Computed values

CF2/fluorinated α-Al2O3(0001) (15.3 bridging F nm⁻²), molecularly adsorbed at 0.73 per nm² | rev-vdW-DF2//r2SCAN+rVV10 (remark: not checked against measurements) | adsorption energy, negative when adsorption is favourable -0.12 eV
reaction Mo(CH2CHCH2)Cp(CO)2* → Mo(cyclo[CCHCHCHCH])(CH2CHCH2)(CO)2* + H* on Mo(110) precovered with 1.7 (Cp) per nm², slab area 1.75 × 10⁻¹⁴ cm² per cell | rev-vdW-DF2 (remark: this method missed its lab check on clean surfaces' barriers; an adsorbed state may be short-lived) | E_a from the adsorbed reactant 1.14 eV
single Ir adatom at a B-type step on Ir(111) with Ru in every other edge site | DFT (PBEsol) (remark: the added element's arrangement is assumed) | minimum Ir distance at the step's foot 2.51 angstrom | Bader charge at the step's foot -0.13 e | absolute Hirshfeld spin moment at the foot of the step 0.00 μ_B
layered hexagonal (flat-constrained) GaN anion-doped with O on 12.5% of anion sites and charge-compensated by vacancies on 4.17% of cation sites, supercell of Ga46N42O6, σ_ij = 0 for all components | DFT (PBEsol) (remark: the same calculation in HSE06 missed its lab check) | calculated bandgap (counting any defect levels) 1.38 eV
the reaction SiH3OC(CH3)(CHC(CH3)(O))* → SiH2OC(CH3)(CHC(CH3)(O))* + H* on Sc/Si-terminated ScSi(010) (axes c < a < b) | harmonic transition-state theory on rev-vdW-DF2 (remark: this method missed its lab check on barriers; it probably has a faster way to split) | log10 of the reactive uptake coefficient per gas-surface collision at T = 300 °C 0.0
amorphous gallium zinc oxide with an atomic Ga:Zn ratio of 2:1, Ga atom (bonded to 4 O; 3.81 Å from the defect) at an O vacancy (charge +2; the missing O was bonded to 3 Ga; nearest metals Ga at 2.0 Å, Ga at 2.2 Å, Ga at 2.4 Å, Zn at 3.1 Å and Ga at 3.1 Å) | LAK on r2SCAN geometries (remark: such values missed their lab check; a learned potential made the glass) | quadrupole interaction constant C_Q of the ⁷¹Ga nucleus -10.5 MHz
CoF2 + F⁻ channel of DEA to gaseous CoF3 | r2SCAN-D4//ωB97X-D3(BJ) (remark: not checked against measurements) | thermochemical threshold at 0 K 0.39 eV
amorphous indium zinc oxide with an atomic In:Zn ratio of 1:5, O atom (of a hydroxyl; neighbours Zn at 1.97 Å (which has 5 O), Zn at 2.03 Å (5 O), Zn at 2.10 Å (5 O); H at 0.969 Å; 0.97 Å from the defect) at interstitial H (charge +1; as a hydroxyl; nearest metals Zn at 2.4 Å, Zn at 2.5 Å, Zn at 2.6 Å, Zn at 2.6 Å and Zn at 2.7 Å) | HSE06 on r2SCAN geometries (remark: such values missed their lab check; a learned potential made the glass; includes a lasting rearrangement of the glass) | ¹⁷O quadrupolar coupling constant C_Q -6.73 MHz | asymmetry η_Q of the quadrupole coupling tensor 0.09
Al(N(CH3)2)2 + ScI3 → Al(N(CH3)2)2I + ScI2 (all species adsorbed, Al3Sc(111), Al/Sc termination) | harmonic transition-state theory on r2SCAN+rVV10//rev-vdW-DF2 (remark: the same calculation in rev-vdW-DF2 missed its lab check on barriers) | log10 of the forward reaction rate per site in s⁻¹ at unit coverages and 200 °C 0.9 | log10 of the forward reaction rate per site in s⁻¹ at unit coverages and 300 °C 2.8 | log10 of the forward reaction rate per site in s⁻¹ at unit coverages and 400 °C 4.0 | log10 of the reverse reaction rate per site in s⁻¹ at unit coverages and 300 °C 11.7
aqueous cleavage of the Si-O bond of SiH2(SiH3)-OH (a cluster model of silicon) by HF with H3O⁺, 3 additional explicit water molecules, 1 M preassociated etchant, associative pathway | r2SCAN-D4/SMD//B3LYP-D4 (remark: this method missed its lab check; the change with temperature is unreliable) | log10 of the pseudo-first-order Eyring rate constant per bond in s⁻¹ at 80 °C and 1 mol/L preassociated etchant 4.8
W in place of one Cu atom 4.1 Å below the Cu(111) surface | RPBE on rescaled rev-vdW-DF2 geometries (remark: the same calculation in rev-vdW-DF2 missed its lab check on pure metals) | W-for-Cu substitution energy vs. solid tungsten and copper 2.14 eV
amorphous MoO3 with an OH density of 4.1 nm⁻², as a model of native Mo oxide, reaction O-H* + HfCl4 → O-HfCl3* + HCl, 10 Pa gas pressure, 1.46 nm² cell | transition-state theory on HSE06-D3(BJ)//r2SCAN+rVV10 (remark: r2SCAN+rVV10 missed its lab check on sticking probabilities; one patch of a glass that a learned potential made) | log10 of net reaction events per site per second at 150 °C, disregarding competing reactions 4.0 | log10 of net reaction events per site per second at 250 °C, disregarding competing reactions 3.7 | log10 of net reaction events per site per second at 350 °C, disregarding competing reactions 3.3 | log10 of net reaction events per site per second at 450 °C, disregarding competing reactions 2.9
amorphous In-Ga-Zn oxide (In:Ga:Zn = 1:2:1), O atom (bonded to 1 In and 2 Ga; 3.34 Å from the defect) at an O vacancy holding one H (charge +1; as H on metal; the missing O was bonded to 3 Ga; nearest metals Ga at 1.7 Å, Ga at 2.7 Å, Zn at 3.2 Å, Ga at 3.3 Å and Zn at 3.5 Å) | r2SCAN meta-GGA (remark: not checked against measurements; a learned potential made the glass; without the cell's charged background, about 0.2 eV higher per unit of positive charge; with the core hole its sign may differ) | O 1s binding energy shift without final-state effects, relative to the O average in the defect-free film 0.21 eV | O 1s BE shift (initial state only, same atom, defective minus pristine) 0.19 eV
one oxygen atom introduced into the amorphous WN structure, mean over cells, most stable site half filled in equilibrium with ideal triplet O2 gas | PBEsol on rescaled r2SCAN geometries (remark: not checked against measurements; the glass itself settled at a site, which makes this unsure; a learned potential made the glass) | decadic logarithm of the 25 °C gas pressure in bars -73.0 | decadic logarithm of the 100 °C gas pressure in bars -56.3 | decadic logarithm of the 400 °C gas pressure in bars -26.9
amorphous indium gallium oxide with an atomic In:Ga ratio of 3:1, O atom (of a hydroxyl; neighbours In at 2.22 Å (which has 6 O), In at 2.26 Å (6 O), In at 2.60 Å (7 O); H at 0.975 Å; 0.97 Å from the defect) at interstitial H (charge +1; as a hydroxyl; nearest metals In at 2.6 Å, In at 2.7 Å, In at 2.8 Å, Ga at 2.9 Å and In at 3.5 Å) | r2SCAN with half a core hole (remark: such values missed their lab check; a learned potential made the glass) | shift in the O K-edge absorption threshold with respect to the same atom without the defect 2.03 eV | centre-of-gravity shift of the O K-edge absorption spectrum with respect to the same atom in the defect-free cell 1.29 eV
CdS (P63mc), inversion domain boundary of the type IDB* on (10-10), 2% in-plane biaxial tension (strain) | r2SCAN meta-GGA | normal displacement across the fault (positive for expansion) 0.088 angstrom
the gas-phase dissociative ionization e⁻ + MnCp → Mn⁺ + Cp + 2 e⁻ | r2SCAN-D4//ωB97X-D3(BJ) (remark: not checked against measurements) | thermochemical threshold at 0 K 9.83 eV
gas-phase ion-pair formation e⁻ + PH2Me → PHMe⁺ + H⁻ + e⁻ | ωB97M-V//ωB97X-D3(BJ) (remark: not checked against measurements) | thermochemical threshold at 0 K 11.23 eV
first intermediate in the cleavage of the Ge–O bond of the GeO2 cluster model GeCl2(OH)-OGeH3 by HCl in aqueous solution, 3 further explicit waters, etchant at 1 mol/L, its parts already together, associative path; at this point: adduct | ωB97M-V/SMD//B3LYP-D4 | Wiberg index of the scissile Ge–O bond to the leaving group 0.72 | IAO atomic charge at the Ge centre 1.33 e | partial charge on the leaving oxygen from intrinsic atomic orbital analysis -0.89 e
TaN (P-6m2), WC-type structure, in biaxial tension in (10-10), equal strains in the plane, free along its normal | r2SCAN meta-GGA | average in-plane true stress at 12% biaxial strain 56.3 GPa | average in-plane true stress at 14% biaxial strain 58.2 GPa | average in-plane true stress at 16% biaxial strain 58.2 GPa | average in-plane true stress at 17% biaxial strain 58.0 GPa | average in-plane true stress at 18% biaxial strain 52.9 GPa
gas-phase reaction Si2H6 + H2O → SiH3(OH) + SiH4 | transition-state theory on ωB97M-V//PBE0-D3(BJ) (remark: not checked against measurements; the barrier from the reactants' complex may be much higher) | log10 of the effective first-order rate constant in s⁻¹ for 100 Pa of coreactant at 200 °C -14.2 | log10 of the effective first-order rate constant in s⁻¹ for 100 Pa of coreactant at 300 °C -11.1 | log10 of the effective first-order rate constant in s⁻¹ for 100 Pa of coreactant at 400 °C -8.9
Al substituting for Si at the (211) twin boundary in C11b WSi2, one solute atom per 0.85 nm² | DFT (PBEsol) (remark: not checked against measurements) | Δ(2γ_int) per solute atom in the Rice-Wang model, solute in the as-cleaved position (negative = embrittling) 0.66 eV
clean monoclinic ZrO2(-111) surface, reaction Zr* + Hacac(g) → Zr(acac)* + H* (on O) at a top Zr atom (originally bonded to 6 O), periodic surface cell, 1.33 nm² in area | RPBE//r2SCAN+rVV10 (remark: not checked against measurements) | reaction energy ΔE for taking up the ligand -0.78 eV
the gas-phase dissociative ionization e⁻ + IrMe3 → IrMe2 + CH3⁺ + 2 e⁻ | ωB97M-V//ωB97X-D3(BJ) (remark: not checked against measurements) | thermochemical threshold at 0 K 12.33 eV
F atom loss from gaseous SeHF to form SeH | PBE0-D3(BJ)//ωB97X-D3(BJ) (remark: not checked against measurements) | D_0 3.20 eV
the gas-phase addition MoO2Cl2 + NH3 → MoO(NH2)(OH)Cl2 | CCSD(T)//ωB97X-D3(BJ) (remark: not checked against measurements) | molar reaction enthalpy Δ_rH at T = 298 K 36.1 kJ/mol
K (Cmcm), relaxed using the r2SCAN functional, a the shortest axis and c the longest | HSE06 + Boltzmann transport with a constant mean free path (remark: the same calculation in r2SCAN missed its lab check; in the main functional it relaxed into a higher symmetry) | 295 K ordinary Hall coeff. (low field, B along a, − for electrons, + for holes) -4.86 ×10⁻¹⁰ m³/C | low-field ordinary Hall constant at 295 K for a field applied along the b direction (positive if hole-like) -4.84 ×10⁻¹⁰ m³/C | normal Hall coefficient at 295 K in a weak magnetic field parallel to c (negative for n-type conduction) -4.79 ×10⁻¹⁰ m³/C | ordinary Hall effect (OHE) coefficient averaged over orientations at 295 K (weak field, negative for electrons) -4.83 ×10⁻¹⁰ m³/C
Ge–Si bond cleavage in GeH(OH)2-SiH3 (a cluster model of SiGe) by HF2⁻ in aqueous solution, 3 additional explicit water molecules, 1 M etchant, direct pathway without adduct formation | ωB97M-V/C-PCM//B3LYP-D4 (remark: this method missed its lab check) | Gibbs free energy of the reactant complex relative to the separated reactants at 25 °C 17.0 kJ/mol | Gibbs energy of the first transition state relative to the separated reactants (Ge-F forms, Ge-Si breaks and 2 H transfers, 25 °C) 138.9 kJ/mol | relative Gibbs energy ΔG of the intermediate (bond cleaved, incoming group bound to the central atom, 25 °C, separated reactants as zero) 131.7 kJ/mol | ΔG(separated reactants → TS2) at 25 °C with 3 H transfers in TS2 132.4 kJ/mol | G_rel of the product complex (25 °C, reference: infinitely separated reactants) -34.1 kJ/mol
tetragonal Hf0.25Zr0.75O2:Ge (P42/nmc, Ge at 6.25% of cations), stress-free, Zr23Hf7Ge2O64 SQS supercell, one configuration | r2SCAN+rVV10 | average effective coordination number of O 3.0 | d_mean(O), bond length 2.101 angstrom
monoclinic (P21/c) ZrO2 with Y on 6.25% and Ti on 3.12% of cation sites and compensating vacancies on 1.56% of O sites, stress-free, Zr29Y2TiO63 SQS supercell, one configuration | HSE06 hybrid DFT (remark: not checked against measurements) | ε_∞ (mean) 4.46
Ta (Im-3m), in shear on (001) along [100], other stresses relaxed | RPBE | shear stress based on instantaneous area at a shear strain γ of 21% 12.7 GPa | shear stress based on instantaneous area at a shear strain γ of 21.9% 13.0 GPa | shear stress based on instantaneous area at a shear strain γ of 22.3% 13.0 GPa
Ruddlesden-Popper Sr2ZrO4, stress-free, space group P42/ncm, the ideal Ruddlesden-Popper cell's axes a ≤ b | PBEsol on r2SCAN+rVV10 geometries (remark: not checked against measurements) | mean Z*_aa(O) -2.64 e | average Born effective charge of O along the b axis -2.64 e | Born effective charge along c averaged over all O ions -2.56 e